DFT results

With an optimally tuned hybrid with spin-orbit coupling, we obtain for LiYTe$_{2}$ (I4$_{1}$/amd) a calculated bandgap of 1.63 eV.
With DFT (r2SCAN), we obtain for ZrGeO$_{4}$ (I4$_{1}$/amd) a magnetic moment of 0.00 μB/atom.
With VASP (PBE) and PyCCE, we obtain for the NV⁻ center in diamond with 0.8% ¹³C under (0, 0, +1)% strain an A$_{iso}$(¹³C, C1) of 95.6 MHz, an average number of nuclear-spin memories per center of 0.237 and a T$_{2}$,Ramsey of 2.98 µs.
Calculations on Y3CNF2 (P21/m) with DFT (r2SCAN) yield a V/N of 14.7 Å³ per atom.
Calculations on Na2Sc4Pd5 (I4/mmm) with r2SCAN+rVV10 yield a V/N of 19.6 Å³ per atom.
Calculations on InAs at +0.6% strain with VASP (mBJ) yield a log₁₀ C$_{eeh}$ (direct) of -27.15 cm⁶/s, a log10 of the phononless hole Auger coefficient of -27.65 cm⁶/s and an energy of the lowest X or L valley above the Γ valley of 1.04 eV.
Calculations on ZnInIO$_{6}$ (P321) with hybrid DFT (HSE06) yield a calculated direct band gap of 2.99 eV.
Calculations on LiLaTe2 (I41/amd) with hybrid DFT (HSE06) yield a calculated bandgap of 1.79 eV.
With DFT (r2SCAN), we obtain for Ra$_{2}$ScAlO$_{5}$ (Imma) a density ρ of 7.15 g/cc and an E$_{coh}$ of 6.01 eV atom⁻¹.
Calculations on HO–Si–S–Si(O)(O)–OH dimers at +0.5% strain with VASP (PBE, half hole) yield a ΔBE(O 1s) of -0.33 eV and a Si 2p XPS shift of the right-hand atom of 3.66 eV.
With r2SCAN+rVV10, we obtain for the (1 0 3) surface of Th$_{2}$N$_{2}$Te (I4/mmm) an E$_{surf}$ of 1.07 J/m2.
Calculations on the (210) surface of CsCl-type RuSi (Pm-3m) with DFT (r2SCAN) yield a workfunction of 4.72 eV.
With DFT (r2SCAN), we obtain for La$_{3}$Fe$_{2}$Si$_{2}$P (I4/mmm) a largest atom-resolved magnetic moment of 2.47 Bohr magnetons, a saturation magnetic polarisation J$_{s}$ of 0.00 T, a magnitude of the spin polarization at the Fermi level of 0.0 % and an energy by which FM order is favored over the best competing order of -137 meV per magnetic atom.
Calculations on InMoN$_{2}$ (P-6m2) with DFT (r2SCAN) yield a calculated bandgap of 0.00 eV.
Calculations on Sc$_{2}$PoO$_{2}$ (I4/mmm) with hybrid DFT (HSE06) yield a calculated direct band gap of 1.84 eV.
With DFT (r2SCAN), we obtain for the (112) surface of HfCuGe2 (P4/nmm) (remark: on (112), nearest to Cu and Hf) a r2SCAN NH$_{3}$* dissociation barrier of 0.94 eV, a DFT-r2SCAN transition-state energy for bond cleavage in NH$_{3}$ of -0.46 eV and an adsorption energy ΔE$_{ads}$ of NH$_{3}$ dissociated into neighboring fragments, calculated with r2SCAN of -1.57 eV.